First-principles data

compound, space group, system, functional, remark, A_iso(¹³C) [MHz], axial component b of the carbon-13 hyperfine tensor (A∥ = a + 2b) [MHz], atomic spin population (Voronoi partitioning) [electrons]
4H-SiC, "P6_3mc, #186", "Si-site As neighboring Si-site vanadium, 4H polytype, charge +1, spin 1/2, on the hexagonal site of Si and the quasi-cubic site of Si, about Cs symmetry, nucleus: C with 3 Si at 1.86 to 1.89 Å and 1 V at 1.94 Å, 1.94 Å from the atom with the most spin, mean of 2 alike", DD-PBE0 on HSE06 geometries, -, -15.9, 0.81, -0.019
cubic diamond (C), -, "Co_C defect, charge 0, spin 1/2, about C2v symmetry, nucleus: C with 4 C at 1.52 to 1.56 Å, 2.48 Å from the atom with the most spin, mean of 4 alike", PBEsol on HSE06 geometries, -, -5.27, 0.56, 0.000
ordered Hf0.5Zr0.5O2, "Pc, #7", "C_O-C_O pair, polar orthorhombic phase, Hf and Zr in alternate (001) planes, charge +1, spin 1/2, on the O site with 2 Hf and 2 Zr at a mean 2.19 Å and the O site with 2 Hf and 2 Zr at a mean 2.19 Å, about C1 symmetry, nucleus: C with 1 C at 1.30 Å, 2 Zr at 2.24 to 2.28 Å and 2 Hf at 2.43 to 2.62 Å, part of the defect and with the most spin", DD-PBE0 on HSE06 geometries, this charge is never the stable one, 1.56, 25.3, 0.280
monoclinic HfO2, "P2_1/c, #14", "C_O-Y_Hf pair, charge 0, spin 1/2, on the O site with 3 Hf at a mean 2.08 Å, about C1 symmetry, nucleus: C with 1 O at 1.47 Å, 2 Hf at 2.14 to 2.23 Å and 1 Y at 2.83 Å, part of the defect and with the most spin", DD-PBE0 on HSE06 geometries, -, 76.9, 64.4, 0.718